Simulation summary

GGA-PBE predicts that N-site O (O_N) (next to 1 Ga and 5 Sc) in monoclinic Ga2InN6Sc3 in Cm (1 out of 12) (remark: doubtful: it includes the strain energy of another functional's geometry) has a substitution energy of -2.0 eV.